Calculated properties

1. ZrGeO4 (#119): MACE-MPA-0+D3(BJ) (machine-learned potential) Voigt–Reuss–Hill shear modulus 53.58 GPa, aggregate Young's modulus Y (VRH) 145.5 GPa, elastic stiffness constant C11 268.6 GPa, elastic stiffness constant C12 111.6 GPa, elastic stiffness constant C13 135.2 GPa, elastic stiffness constant C33 238.9 GPa
2. HfGeO4 (#65): r²SCAN calculated electronic band gap 2.36 eV
3. In2AuBi (#216): r²SCAN volume per atom 25.4 Å³ per atom
4. Mo3CrS4Se4 (#156), uniaxial [11-20] strain of +1.6%, laterally clamped: r²SCAN+rVV10 calculated electronic band gap 0.00 eV
5. Li2BiSbO6 (#146): r²SCAN electron effective mass 0.50 m0
6. Ti2CN (#166): optB88-vdW electronic DOS in a window of about ±0.2 eV centered on the Fermi energy 0.343 states/eV per atom, mean Fermi velocity ⟨v_F⟩ 5.802 10⁵ m/s
7. Ag5CuSn2 (#6), under biaxial strain of +3% in the (001) plane, other dimensions fixed: PBE mean nearest-neighbour distance 2.942 Å, minimum first-shell coordination distance d_min of Ag 2.912 Å, largest Ag–ligand distance in the first coordination shell 3.168 Å
8. ReMoO6 (#99), [100] axis strained uniaxially by +2%: PBEsol electronic DOS in a window of about ±0.2 eV centered on the Fermi energy 0.165 states/eV per atom, longitudinal stress in uniaxial tension (+) or compression (−) 4.314 GPa
9. LaCuOSe (P4/nmm), +2% uniaxial strain along [100], other dimensions held: MACE-MPA-0+D3(BJ) (machine-learned potential) strain energy E_s 3.469 meV atom⁻¹, longitudinal stress in uniaxial tension (+) or compression (−) 3.083 GPa
10. CsKFe4As4 (#65): WC magnetization M 0.31 μ_B/atom
11. InCuSn (I4/mmm): PBE+D3(BJ) electronic DOS in a window of about ±0.2 eV centered on the Fermi energy 0.351 states/eV per atom
12. TiYSc2O6 (R32): BLYP magnetization M 0.10 μ_B/atom
13. LiScFe2O4 (#123): PBE electronic DOS in a window of about ±0.2 eV centered on the Fermi energy 0.454 states/eV per atom, spin polarisation of the electronic states near the Fermi level -58.79 %, largest on-site spin moment 2.617 μB
14. MgZn3O4 (#156), biaxial ε_∥ = -2%, (0001) plane: r²SCAN a 3.186 Å, unit-cell parameter c 10.57 Å, theoretical density 5.081 g cm⁻³, mean nearest-neighbour distance 1.959 Å, minimum first-shell coordination distance d_min of Zn 1.962 Å, largest Zn–ligand distance in the first coordination shell 1.972 Å
15. SrAuAs (#194), biaxial ε_∥ = -1.5%, (10-10) plane: r²SCAN frequency of the lowest Γ-point optical mode (negative values denote imaginary frequencies) 53.33 cm^-1
16. LuZn3PAs2 (P-6m2), -0.5% uniaxial strain along [0001]: r²SCAN+D4 calculated electronic band gap 1.21 eV